Calculated properties

formula, functional, remark, log10 of the thermal desorption rate constant k_des in s⁻¹ at 200 °C, log10 of the thermal desorption rate constant k_des in s⁻¹ at 300 °C, log10 of the thermal desorption rate constant k_des in s⁻¹ at 400 °C
SiCl2(CH3)2/Ru(0001) adsorption system, detailed balance with unit sticking on rev-vdW-DF2, this method missed its lab check on binding energies, 9.4, 10.6, 11.3